Calculated properties

KMnAlO4 (space group P2/m) was studied in r2SCAN+U shifted to the HSE06 gap, where its refractive index at long wavelengths equals 1.92, its electronic permittivity equals 3.68, its refractive index at 589 nm equals 1.98, its birefringence at long wavelengths equals 0.211, its birefringence at 589 nm equals 0.247 and its Abbe number equals 20.